Calculated properties

When orthorhombic Rh₅Ti₆V in Immm is calculated with r²SCAN, the mean Bader charge (Ti) is 1.33 e, the mean Bader charge (V) is -0.11 e and the mean Bader charge (Rh) is -1.57 e.